First-principles data

the (001) rock-salt magnesium selenide surface (13.6 Å film) was studied in PBEsol, where its E_surf equals 0.41 J/m^2. Within LAK, the (10-10) surface of 6H-ZnS (space group P63mc) (10.9 Å film) (remark: doubtful: it includes the strain energy of another functional's geometry) is found to have an E_surf of 0.95 J/m^2. the (001) orthorhombic HfTa2C3 surface (space group Cmcm) (9.0 Å film) was studied in rev-vdW-DF2 (remark: doubtful: it includes the strain energy of another functional's geometry), where its E_surf equals 1.92 J/m^2. the (11-20) WC-type niobium nitride surface (8.8 Å film) was studied in r2SCAN, where its E_surf equals 3.20 J/m^2. Within LDA, the (11-20) rhombohedral ZnGePAs surface (space group R3m) (7.8 Å film) (remark: doubtful: it includes the strain energy of another functional's geometry) is found to have an E_surf of 0.81 J/m^2. the (110) tetragonal HfTi2N2O surface (space group I4mm) (8.7 Å film) was studied in PBEsol, where its E_surf equals 1.34 J/m^2. Within MACE-MPA-0 (machine-learned potential), the (010) monoclinic Ga4AlAs4Sb surface (space group Cm) (4.1 Å film) is found to have an E_surf of 0.50 J/m^2. the (010) orthorhombic In2Ga surface (space group Fmmm) (9.5 Å film) was studied in PW91 (remark: doubtful: it includes the strain energy of another functional's geometry), where its E_surf equals 0.31 J/m^2. The (110) surface of L10 NiPt (space group P4/mmm) (11.5 Å film) was studied in PBE, where its E_surf equals 2.01 J/m^2. Within PET-MAD-S 1.6 (machine-learned potential), the (001) monoclinic CdSe2O5 surface (space group C2/c) (10.4 Å film) is found to have an E_surf of 0.28 J/m^2. As measured, TiO2 (rutile, P42/mnm) has a mean surface energy of 2.2 J/m² (surface enthalpy). Within WC, the (001) baddeleyite titanium dioxide surface (5.0 Å film) (remark: doubtful: it includes the strain energy of another functional's geometry) is found to have an E_surf of 0.89 J/m^2. the (100) tetragonal BaFeCoAs2 surface (space group I-4m2) (5.9 Å film) was studied in optB86b-vdW (remark: doubtful: it includes the strain energy of another functional's geometry), where its E_surf equals 1.43 J/m^2. the (11-20) NiAs-type vanadium phosphide surface (12.4 Å film) was studied in PBEsol, where its E_surf equals 2.27 J/m^2. The (100) surface of Sc3CoC4 (space group Immm) (5.1 Å film) was studied in PW91 (remark: doubtful: it includes the strain energy of another functional's geometry), where its E_surf equals 2.46 J/m^2. The (11-20) surface of GaBSb2 (space group P3m1) (4.0 Å film) was studied in optB88-vdW (remark: doubtful: it includes the strain energy of another functional's geometry), where its E_surf equals 0.40 J/m^2. The (110) surface of NbBi (space group I41md) (5.5 Å film) was studied in AM05 (remark: doubtful: it includes the strain energy of another functional's geometry), where its E_surf equals 0.43 J/m^2. the (100) tetragonal hafnium oxide surface (9.0 Å film) was studied in rVV10 (remark: doubtful: it includes the strain energy of another functional's geometry), where its E_surf equals 1.86 J/m^2. Within r2SCAN, the (110) half-Heusler titanium cobalt antimonide surface (space group F-43m) (8.3 Å film) is found to have an E_surf of 1.90 J/m^2. Within PBEsol, the (110) tetragonal Li2GaPTe surface (space group P4/mmm) (7.6 Å film) is found to have an E_surf of 0.43 J/m^2. Within SevenNet-0 (machine-learned potential), the (010) orthorhombic ordered CuCl0.5Br0.5 surface (space group Pmc2_1) (19.8 Å film) is found to have an E_surf of -0.04 J/m^2. Within PBE, the (010) surface of monoclinic Cu2SnS3 (dicopper tin trisulfide) (space group Cc) (11.6 Å film) is found to have an E_surf of 0.39 J/m^2. Within PBEsol, the (10-10) trigonal AuCuSn2 surface (space group P-3m1) (7.3 Å film) is found to have an E_surf of 0.86 J/m^2. Within MACE-MPA-0+D3(BJ) (machine-learned potential), the (110) surface of thortveitite (Sc2Si2O7) (space group C2/m) (15.4 Å film) is found to have an E_surf of 1.16 J/m^2. When HfC (phase not stated) is measured, the mean surface energy is 1.825 J/m² (1773 K, multiphase equilibrium). Within PET-MAD-S 1.6 (machine-learned potential), the (001) rock-salt hafnium carbide surface (4.6 Å film) is found to have an E_surf of 1.89 J/m^2. Within PBEsol, the (10-11) surface of Sn4As3 (space group R-3m) (7.0 Å film) is found to have an E_surf of 0.58 J/m^2. Within PBE, the (111) surface of cubic Ru (ruthenium) (space group Fm-3m) (10.9 Å film) is found to have an E_surf of 2.32 J/m^2. The (010) surface of Zn2SO (space group Cm) (5.2 Å film) was studied in PBEsol, where its E_surf equals 0.64 J/m^2. Within PET-OMAD-S (machine-learned potential), the (001) surface of monoclinic ZnWO4 (zinc tungstate) (space group P2/c) (4.9 Å film) is found to have an E_surf of 0.69 J/m^2. Within r2SCAN, the (100) surface of HfTi2 (space group C2/m) (4.8 Å film) (remark: doubtful: it includes the strain energy of another functional's geometry) is found to have an E_surf of 1.83 J/m^2. Within PET-MAD-S 1.6+D3(BJ) (machine-learned potential), the (010) monoclinic In2Al2PAs3 surface (space group Cm) (10.3 Å film) is found to have an E_surf of 0.85 J/m^2. Within PBE, the (010) monoclinic TiWGa6 surface (space group C2/m) (9.5 Å film) is found to have an E_surf of 1.28 J/m^2. Within PBEsol, the (010) monoclinic AgBiO2 surface (space group C2/m) (7.1 Å film) is found to have an E_surf of 0.29 J/m^2.